Computed values

CH₃CH₂I* → CH₂CH₂I* + H* on Ru(0001) at a DMPD precoverage of 1.3 nm⁻², 1.59 nm² cell, dmpd: 2,4-dimethylpentadienyl by harmonic transition-state theory on rev-vdW-DF2 (remark: this method missed its lab check on clean surfaces' barriers; any barrier to entering the layer is left out; the saddle is mainly another motion than the bond's breaking; may be too fast, as any rise to the separated fragments isn't counted; a reactant or product has no intact minimum; further bonds break past the saddle) → log10 of the reaction probability per collision from the gas (300 °C, if the layer doesn't block it) 0.0